First-principles data

formula & space group & system & theory & remark & surface energy per unit area [J/m²] \\
\hline
As$_3$Ga$_2$In(100) surface & Imm2 & 10.2-Å-thick slab & PBE+D3(BJ) & doubtful: it includes the strain energy of another functional's geometry & 0.7 \\
sodium thioarsenate(001) surface & P$\bar{4}$2$_1$c & 7.2-Å-thick slab & PET-OMat-S+D3(BJ) (machine-learned potential) & - & 0.4 \\
Mo$_3$Nb$_2$(100) surface & C2/m & 19.4-Å-thick slab & DFT-r2SCAN & - & 3.1 \\
LiS$_2$Sc(11$\bar{2}$0) surface & R$\bar{3}$m & 7.4-Å-thick slab & DFT-PBEsol & doubtful: it includes the strain energy of another functional's geometry & 0.9 \\
Pb$_3$Si$_5$(11$\bar{2}$0) surface & R3m & 4.3-Å-thick slab & DFT-PBE & - & 0.5 \\
AlGa$_2$N$_3$(11$\bar{2}$0) surface & P3m1 & 9.5-Å-thick slab & DFT-PBEsol & - & 2.1 \\
FeMnSSe(11$\bar{2}$0) surface & R3m & 7.0-Å-thick slab & DFT-PBEsol & doubtful & 0.6 \\
CoNiSi$_4$(10$\bar{1}$0) surface & R$\bar{3}$m & 6.5-Å-thick slab & DFT (LDA) & doubtful: it includes the strain energy of another functional's geometry & 2.2 \\